At the r²SCAN level, an O atom (bonded to 2 In and 1 Ga; 3.20 Å from the defect) at an O vacancy (charge +2; the missing O was bonded to 1 Ga and 2 Zn; nearest metals Zn at 1.9 Å, Zn at 2.0 Å, Ga at 2.2 Å, Zn at 3.3 Å and Ga at 3.5 Å) in low-density a-InGaZnO4 (ρ = 5.24 g/cm³) (remark: not checked against measurements; a learned potential made the glass; without the cell's charged background, about 0.2 eV higher per unit of positive charge; with the core hole its sign may differ) shows an initial-state O 1s binding-energy shift (relative to its element's mean in the defect-free film) of -0.17 eV and an initial-state O 1s binding-energy shift (relative to the same atom without the defect) of 0.27 eV.